Computed values

At the DD-RSH-CAM level, carbon in an interstitial position (C(i)) in orthorhombic GeSe (remark: a lower state may be missing; not converged with the cell's size; a charge may not be stable; this method missed its lab check) shows a (+1/0) level relative to the valence band maximum of 0.38 eV.

At the r²SCAN on HSE06 geometries level, hydrogen in an interstitial position complexed with a zirconium-for-lanthanum substitution (H(i)–Zr(La)) in hexagonal La2O3 (charge +1, spin 1/2, about C1 symmetry, nucleus: O with 1 H at 1.02 Å and 5 La at 2.47 to 2.94 Å, 1.02 Å from the atom with the most spin) (remark: this charge is never the stable one) shows an oxygen-17 quadrupole coupling constant (QCC) of -6.14 MHz and an atomic spin population (Voronoi partitioning) of 0.103 electrons.

At the optB88-vdW//rev-vdW-DF2 level, AlH(CH3O) at Al-terminated ZrAl3(110) (D0₂₃ phase) (remark: the same calculation in rev-vdW-DF2 missed its lab check) shows a formation energy relative to Al(s), CH4(g), H2O(g) and H2(g) of -1.05 eV.

At the LDA + Kubo-Greenwood on PBEsol geometries level, antisite disorder in RuAl (Pm-3m) (long-range order parameter 0.51, where 1 is ordered and 0 random, begun with parallel moments, atoms at rest, averaged over directions, two spin channels in parallel) (remark: not checked against measurements; spin mixing could raise it; relaxed without spin) shows a residual electrical resistivity of 223 μΩ-cm.

According to PBE0-D3(BJ)//ωB97X-D3(BJ), the gas-phase protolysis Si(CH3)2(N(CH3)2)(OH) + H2O → Si(CH3)(N(CH3)2)(OH)2 + CH4 has a ΔHr(T = 298 K) of -110.4 kJ/mol.

According to optB88-vdW//rev-vdW-DF2, the surface reaction N2H4(ads) → 2 NH2(ads) on Mo(321) with C6H6 preadsorbed at a coverage of 1.2 nm⁻² (surface cell area 1.67 nm²) (remark: the same calculation in rev-vdW-DF2 missed its lab check on clean surfaces' barriers; no saddle was found on the path; the clean surface's cell may differ in width) has an E_max(covered) − E_max(clean) along the proposed path, each referenced to the gas of 0.05 eV.

At the HSE level, a sulfur-for-antimony substitution (S(Sb)) in Al4Sb3As (#215) (atomically ordered alloy) (remark: this method missed its lab check) shows a max. stable charge state q of 1 e and a lowest stable charge state q of 0.00 e.

According to HSE, a tungsten-for-hafnium substitution (W(Hf)) in HfO2 (#29) (charge 0, spin 1, about C1 symmetry, nucleus: O with 1 W at 2.10 Å and 3 Hf at 2.15 to 2.25 Å, 2.1 Å from the atom with the most spin) (remark: the electron may be partly the host's own) has a smallest-magnitude principal value of the ¹⁷O hyperfine tensor of 0.12 MHz, a principal component of A(¹⁷O) with the second-largest magnitude of -1.97 MHz, a ¹⁷O principal hyperfine coupling constant (largest in magnitude) of 5.16 MHz and a core-polarization contribution to the ¹⁷O isotropic hyperfine coupling constant of 1.45 MHz.

According to r²SCAN, an O atom (bonded to 2 In and 2 Zn; to 3 In and 1 Zn without the defect; 2.52 Å from the defect) at interstitial H (charge +1; as a hydroxyl; nearest metals Zn at 2.3 Å, Zn at 2.4 Å, In at 2.5 Å, Zn at 2.5 Å and Zn at 2.6 Å) in amorphous In-Zn oxide (In:Zn = 1:2) (remark: such values missed their lab check; a learned potential made the glass) has a nuclear quadrupole coupling constant C_Q of ¹⁷O of -1.08 MHz and a η (EFG) of 0.67.

At the r²SCAN ΔSCF level, an O atom (of a hydroxyl; neighbours Ga at 1.85 Å (which has 5 O), Ga at 2.01 Å (6 O); H at 1.003 Å; 1.0 Å from the defect) at interstitial H (charge -1; as a hydroxyl; nearest metals Ga at 2.4 Å, Ga at 2.5 Å, Ga at 2.7 Å, Ga at 3.3 Å and Ga at 3.3 Å) in amorphous-phase Ga2O3 (remark: a learned potential made the glass; metals trap two of the electrons; includes a lasting rearrangement of the glass; without the cell's charged background, about 0.2 eV higher per unit of positive charge) shows an O 1s core-level shift (CLS) from the mean O binding energy in the pristine film of 0.40 eV.

According to r²SCAN, fluorine in an interstitial position complexed with a phosphorus-for-nitrogen substitution (F(i)–P(N)) in GaN (charge +1, Cs symmetry, atom: the defect's F, with 1 P and 1 Ga as neighbours) has a largest wavenumber from the one-atom partial Hessian (rest of the lattice frozen) of 640 cm-1, a second-highest vibrational wavenumber from the single-atom partial Hessian (all other atoms frozen) of 322 cm-1 and an Einstein wavenumber along the softest principal axis (all other atoms fixed) of 265 cm-1.

At the rev-vdW-DF2 level, Al(N(CH3)2)2(dmap) adsorbed on Al-terminated NiAl(100) (dmap: 1-dimethylamino-2-propoxide) shows a shortest Al(adsorbate)–Al(surface) bond length of 2.49 Å, a minimum adsorbate–surface O–Al distance of 1.92 Å, a minimum adsorbate–surface N–Al distance of 2.04 Å, a length of the longest C-C bond within the adsorbed species of 1.53 Å, a d(Al–O) in the adsorbate of 1.93 Å and a d(C–O) in the adsorbate of 1.46 Å.

According to r²SCAN+rVV10, the ligand transfer O* + CH3COCl → O-CO(CH3)* + Cl*, which hands Cl to a top Zn atom (originally bonded to 3 O) on clean wurtzite ZnO(10-10) surface (1.34 nm² surface cell) has a Cl-Zn distance of the newly formed bond in the product of 2.40 Å and a C-O distance of the newly formed bond in the product of 1.30 Å.

At the RPBE//rev-vdW-DF2 level, the reaction Rh(hfac)(CO)2* → Rh(CO)2* + hfac* on Rh(111) precovered with 11.4 Al per nm² (1.57 nm² cell, hfac: hexafluoroacetylacetonate) (remark: the layer has a lower arrangement that the search missed; the surface itself rearranges; the search may have missed a lower arrangement of the layer) shows a TS energy vs. gas-phase reactant of -2.87 eV.

According to r²SCAN+rVV10, a surface O atom (bonded to H and Ge, and to Zn of the adsorbate; donating an H bond to O; level with the adsorbate-free surface's top heavy atom) beside reacted ZnEt2 (split into C2H6OZn (with OH from the slab, on O) and C2H5 (on Ge)) on Ge(100)-(2×1):H,OH with one of each on every dimer and all OH along the same edge of the row (0.78 nm⁻² coverage) (remark: other products may be lower) has an interatomic distance between bonded O and H atoms of 0.97 Å, an interatomic distance between bonded O and Ge atoms of 1.85 Å, a r(O_surf–Zn_ads) of 2.14 Å and a length of the hydrogen bond donated to oxygen, measured between H and the acceptor of 2.14 Å.

At the HSE06 on r²SCAN geometries level, an O atom (bonded to 3 In and 1 Ga; 2.70 Å from the defect) at an O vacancy holding two H (charge +2; as one H on metal and a hydroxyl; the missing O was bonded to 3 In and 1 Ga; nearest metals Ga at 2.0 Å, In at 2.1 Å, In at 2.2 Å, In at 2.4 Å and In at 3.6 Å) in amorphous In-Ga oxide (In:Ga = 3:1) (remark: such values missed their lab check; a learned potential made the glass) shows a nuclear quadrupole coupling constant C_Q of ¹⁷O of -2.20 MHz.

At the HSE06 on r²SCAN geometries level, an O atom (bonded to 2 In and 1 Ga at 1.83 to 2.07 Å) in amorphous InGaZnO4 (cooled at 3 K/ps) (defect-free, quenched sample 6) (remark: such values missed their lab check; a learned potential made the glass) shows a nuclear quadrupole coupling constant C_Q of ¹⁷O of 5.75 MHz.

According to RPBE//rev-vdW-DF2, the breakup of surface-bound CH3OH into an adsorbed CH3O fragment and one hydrogen adatom on the scandium/silicon-terminated (010) face of ScSi (c the shortest axis, b the longest) has an activation energy from the adsorbed reactant of 0.55 eV and a TS energy vs. gas-phase reactant of 0.06 eV.

At the LAK with a full core hole on r²SCAN geometries level, an O atom (neighbours Zn at 1.96 Å (which has 4 O), Zn at 2.01 Å (4 O), Zn at 2.06 Å (4 O), Zn at 2.08 Å (5 O)) in amorphous In-Zn oxide (In:Zn = 1:5) (defect-free, quenched sample 3, 1 eV broadening, energy scale calibrated to ZnO's measured peak) (remark: not checked against measurements; a learned potential made the glass) shows an O K-edge absorption cross section at the 1st of 3 peaks of 1.27 Mb, an O K-edge XAS peak cross-section (peak 2 of 3) of 0.74 Mb and a maximum cross-section of the 3rd of 3 peaks in the O K-edge absorption spectrum of 0.46 Mb.

According to r²SCAN+rVV10, the reaction Zr(OCH3)4* → Zr vacancy + Zr(OCH3)4(g) at a top Zr atom (originally bonded to 6 F) on β-ZrF4(-111) (1.80 nm² cell) (remark: not checked against measurements; a state may be metastable) has a desorption energy of the volatile etch product of 3.45 eV.

According to rev-vdW-DF2, the band of the rock of SiH2 bonded to two Si (mixed with the motion of the slab's own bonds; torsion of SiH2 bonded to Si; the lower in wavenumber of 2 such; one mode per cell) at the reacting site after the step Si2H6(g) → Si2H5* + H* (at the two atoms of one dimer (bare Si and bare Si)) on clean Si0.75Ge0.25(001)(2×1) (cell area 2.4 nm²) (remark: not checked against measurements; the product may have lower forms; less sure, as it couples to atoms that were held) has an IR intensity per cell from the dynamic dipole normal to the surface of 0.8 km/mol.

At the ωB97M-V/C-PCM//B3LYP-D4 level, the aqueous reaction Br2 + Zn(OH)(SeH)(H2O)2 → ZnBr(OH)(H2O)2 + SeHBr (undissociated molecules at 1 mol/L in pure water, no explicit solvent) (remark: checked against only a few measurements) shows a ΔG of reaction (25 °C) of -115.6 kJ/mol.

According to ωB97X-D3(BJ), Sn(CH3)4 + CF3 → Sn(CH2)(CH3)3 + CHF3 (abstraction, gas phase) has a reacting C-H bond length in reactant 1 of 1.10 Å, a C–H Mayer bond order in the first reactant (reacting bond) of 0.95, a q_Hirshfeld(Sn) in the first reactant of 0.52 e and a Hirshfeld partial charge on C at the reaction center of the first reactant of -0.26 e.

According to PBEsol on HSE06 geometries, C on O's site next to interstitial Cu in α-quartz SiO2 (P3221) (charge +2, spin 1/2, about C1 symmetry, nucleus: O with 2 Si at 1.58 to 1.64 Å, 2.81 Å from the atom with the most spin) (remark: may be spin-contaminated) has an isotropic hyperfine interaction with the oxygen-17 nucleus of -6.49 MHz, an axial component of the ¹⁷O hyperfine tensor, (A∥ − A_iso)/2 of -7.72 MHz, an oxygen-17 quadrupole coupling constant (QCC) of -4.89 MHz and an atomic spin population (Voronoi partitioning) of 0.045 electrons.